Computed values

A neutral interstitial hydrogen atom (H_i) in gray elemental selenium (+3% biaxial strain in the (0001) plane, 27-atom supercell) was studied in rVV10, where its max. displacement of host atoms equals 0.502 Å.

Within DFT-r2SCAN, neutral antisite copper on the selenium sublattice (Cu_Se) in lanthanum copper oxyselenide [P4/nmm, No. 129] (32-site supercell, all Δμ = 0 relative to the elemental phases) is found to have an energy of formation of 3.89 eV.

A boron-for-cadmium substitution (B_Cd) in ordered Mg0.8Cd0.2O [I4/m, No. 87] (site fraction 1/4) was studied in DFT-PBE, where its a equals 7.044 Å, its unit cell dimension c equals 4.241 Å, its mean distance between the dopant and its 6 nearest neighbours equals 2.033 Å and its change in cell volume per atom equals -0.038 %.

an ordered In0.25Ga0.75Sb(11-20) slab [R3m, No. 160] (11.2 Å thick film) was studied in DFT-r2SCAN (remark: doubtful: it includes the strain energy of another functional's geometry), where its γ_surf equals 0.48 J/m^2.

Within WC, a (100) film of Te (about 11 Å thick, with S for the outermost Te) is found to have a DOS near EF (about ±0.2 eV) of 0.576 states/eV per atom.

Within PET-OMat-S+D3(BJ) (machine-learned potential), an ordered In0.8Al0.2As0.4Sb0.6(11-20) slab [R3m, No. 160] (4.5 Å thick film) is found to have a γ_surf of 0.52 J/m^2.

Within DFT-PBE, MoAl5 [R-3c, No. 167] is found to have a DOS near EF (about ±0.4 eV) of 0.250 states/eV per atom.

Within DFT-PBEsol, a C40 vanadium disilicide(0001) slab (4.2 Å thick film) is found to have a DOS near EF (about ±0.2 eV) of 0.791 states/eV per atom.